Computed values

We ran PBEsol+DMFT on Cs₂MoOBr₅ [I4mm] (constrained to the Cs₂MoOCl₅ lattice) and found that its highest long-lived on-site d-electron moment in the paramagnetic (PM) phase is 0.921 μ_B and its largest unscreened (instantaneous) d-shell local moment is 1.758 μ_B.
When AuCd-type MoPt is calculated with PBEsol+DMFT, the highest long-lived on-site d-electron moment in the paramagnetic (PM) phase is 0.085 μ_B, the largest unscreened (instantaneous) d-shell local moment is 1.755 μ_B and the m*/m_band is 1.082.
We ran PBEsol+DMFT on CrHfAs₂ [P3̄m1] (under biaxial strain of +1% in the (0001) plane) and found that its highest long-lived on-site d-electron moment in the paramagnetic (PM) phase is 3.284 μ_B and its largest unscreened (instantaneous) d-shell local moment is 3.538 μ_B.
We ran PBEsol+DMFT on TiPdTe₄ [P3̄m1] and found that its highest long-lived on-site d-electron moment in the paramagnetic (PM) phase is 0.230 μ_B, its largest unscreened (instantaneous) d-shell local moment is 1.556 μ_B and its m*/m_band is 1.191.